Calculated properties

r²SCAN on HSE06 geometries predicts that Ti incorporated on the Hf sublattice in hafnium oxide [Pca2₁] (charge +2, spin 1, about C1 symmetry, nucleus: Hf with 7 O at 2.09 to 2.21 Å, 2.17 Å from the atom with the most spin) (remark: a lower, rearranged state exists; the electron may be partly the host's own) has a net spin within the atom's Voronoi cell of -0.013 electrons.